Simulation summary

* BN (#6): DFT (r2SCAN) formation energy per atom -1.33 eV/atom [measured: BN (hexagonal, P63/mmc): formation enthalpy -252.5 kJ/mol (298 K)]
* Cu3In6Li3S14Sn2 (#1): r2SCAN+rVV10 net magnetic moment μ 0.00 μB/atom
* AgGaTeS (Pna21), temperature: 900, bands: hse06, carriers: electrons, doping: 19: r2SCAN's bands fitted to HSE06's (with spin-orbit coupling) E_CBM − E_VBM of the bands used (HSE06+SOC) 1.76 eV
* Al2MoO6 (#136): r2SCAN+U G 137 GPa, tensile modulus 344 GPa
* BeSiP2 (I-42d): r2SCANh cell volume per atom 16.6 A^3/atom
* CuAlGeSe4 (I-4): DFT (r2SCAN) mass per unit volume 4.85 g cm⁻³, ΔE vs. competing phases -4 meV per atom, atomisation energy per atom 3.64 eV/atom [measured: CuAlGeSe4 (tetragonal): density 4.76 g/cm³ (X-ray density)]
* Ca2SbSe7Y6 (#225): DFT (r2SCAN) G 45 GPa, tensile modulus 113 GPa
* AlO3Sc (#12): DD-r2SCANH energy by which the lowest direct gap exceeds the band gap with the DD-r2SCANH functional 0.26 eV
* C3FSr (#164): DFT (r2SCAN) bulk elastic modulus 125 GPa
* GeS (Cmcm): r2SCAN+D4 G 19 GPa, tensile modulus 46 GPa
* Ba3O6Te(130) slab (#87): DFT (r2SCAN) E_surf 0.91 J m⁻²
* Hf2Mo3Si (P63/mmc), (11-20) surface: DFT (r2SCAN) WF 3.72 eV